At the r2SCAN level, vacancy-mediated migration of vanadium in cubic Al1 Ni1 in Pm$\bar{3}$m (substituting for Ni, as a complex with a vacant Ni site) shows a vanadium Bader net charge in the minimum-energy state of 0.07 e, a V magnetic moment in the lowest-energy configuration of 2.01 Bohr magnetons, a relaxation volume Ω$_{rel}$ of the lowest-energy state of 3.4 Å³, a closest V-Al contact in the lowest-energy structure of 2.56 Å and a closest V-Ni contact in the lowest-energy structure of 2.83 Å.
At the r2SCAN level, vacancy-mediated migration of vanadium in tetragonal N3 Nb4 in I4/mmm (substituting for Nb, as a complex with a vacant Nb site) shows a vanadium Bader net charge in the minimum-energy state of 1.27 e, a V magnetic moment in the lowest-energy configuration of 1.68 Bohr magnetons, a relaxation volume Ω$_{rel}$ of the lowest-energy state of -5.9 Å³ and a closest V-N contact in the lowest-energy structure of 2.15 Å.